DFT results

[HSE06] strontium gallate (SrGa2O4) (space group P21/c, #14): calculated min. direct gap = 4.53 eV, calculated SOC-corrected band gap = 4.53 eV; vs experimental value: SrGa2O4 (phase not stated): optical gap = 4.7 eV (optical absorption)
[HSE06] Cs2KPa3S8 (space group Cm, #8): calculated min. direct gap = 0.78 eV
[r2SCAN] RbNa3Pa4O12 (space group Im-3, #204): calculated min. direct gap = 3.62 eV, calculated SOC-corrected band gap = 2.83 eV
[HSE06] Cs2RbMn2Br7 (space group I4/mmm, #139): calculated min. direct gap = 4.64 eV
[GW (G₀W₀@r²SCAN)] BiAsSe3 (space group R3m): calculated min. direct gap = 0.71 eV, spectral weight of the quasiparticle peak at the VBM = 0.75, Z(CBM) = 0.77, calculated SOC-corrected band gap = 0.44 eV, calculated minimum vertical band gap in the presence of SOC = 0.44 eV
[HSE06] BaSrCaSeO6 (space group F-43m, #216): calculated min. direct gap = 4.47 eV, calculated SOC-corrected band gap = 4.46 eV
[HSE06] ilmenite-type NaMgCl3: calculated min. direct gap = 6.78 eV, calculated SOC-corrected band gap = 6.75 eV
[HSE06] SrOsO4 (space group Pbcm): calculated min. direct gap = 1.22 eV
[HSE06] Cs3BAs2 (space group C2/c): calculated min. direct gap = 2.39 eV, calculated SOC-corrected band gap = 2.26 eV; vs experimental value: Cs3BAs2 (monoclinic): band gap = 1.8 eV (single crystal)
[HSE06] BaPu(PO4)2 (space group C2/m, #12): calculated min. direct gap = 3.15 eV
[HSE06] Li2FeTiO4 (space group Cc, #9): calculated min. direct gap = 1.52 eV
[HSE06] SrV3O9 (space group C2221, #20): calculated min. direct gap = 1.56 eV
[HSE06] EuLuCuS3 (space group Cmcm, #63): calculated min. direct gap = 1.59 eV
[HSE06] Sr4PtO6 (space group R-3c): calculated min. direct gap = 3.96 eV, calculated SOC-corrected band gap = 3.93 eV, calculated minimum vertical band gap in the presence of SOC = 3.93 eV
[HSE06] ordered Ba0.5Sr2.5As2 (space group C2/m, #12): calculated min. direct gap = 0.61 eV, calculated SOC-corrected band gap = 0.50 eV
[HSE06] NaH2F3 (space group Pnma, #62): calculated min. direct gap = 9.65 eV, calculated SOC-corrected band gap = 9.64 eV
[HSE06] CaPdAs (space group Pnma, #62): calculated min. direct gap = 0.68 eV, calculated SOC-corrected band gap = 0.45 eV
[HSE06] KRuCl4 (space group P-1, #2): calculated min. direct gap = 1.88 eV
[r²SCAN+U] Cs2WBrF6 (space group C2/m, #12): calculated min. direct gap = 2.06 eV, calculated SOC-corrected band gap = 1.93 eV
[HSE06] RbGd(SO4)2 (space group P2/c): calculated min. direct gap = 7.56 eV
[HSE06] K3HgZn2F9 (space group P-3m1, #164): calculated min. direct gap = 4.59 eV, calculated SOC-corrected band gap = 4.16 eV, calculated minimum vertical band gap in the presence of SOC = 4.52 eV
[HSE06] TlBiCl4 (space group C2/c, #15): calculated min. direct gap = 4.26 eV, calculated SOC-corrected band gap = 3.22 eV, calculated minimum vertical band gap in the presence of SOC = 3.42 eV
[HSE06] Tl2(HF2)F (space group Immm, #71): calculated min. direct gap = 4.25 eV, calculated SOC-corrected band gap = 3.80 eV, calculated minimum vertical band gap in the presence of SOC = 4.08 eV
[GW (G₀W₀@r²SCAN)] orthorhombic Sb2Se3 (space group Pnma): calculated min. direct gap = 1.49 eV, spectral weight of the quasiparticle peak at the VBM = 0.76, Z(CBM) = 0.78, calculated SOC-corrected band gap = 1.37 eV, calculated minimum vertical band gap in the presence of SOC = 1.39 eV; vs experimental value: smallest direct gap = 1.22 eV, band gap = 1.18 eV (298 K)